1. Co₇Cu₂Y₃ (R3̄m, No. 166): DFT-r2SCAN ⟨V_Bader⟩(Y) 14.6 Å3, ⟨V_Bader⟩(Co) 15.3 Å3, ⟨V_Bader⟩(Cu) 13.7 Å3
2. CuO₆PdTe (C2/c, No. 15): r²SCAN+U antiferromagnetic ordering temperature 8.4 K, mean-field ordering temperature 14 K, Curie–Weiss temperature -8.8 K, spin-wave bandwidth 9.1 meV, maximum spin-wave velocity 5.5 km s⁻¹, lowest magnon velocity 1.1 km s⁻¹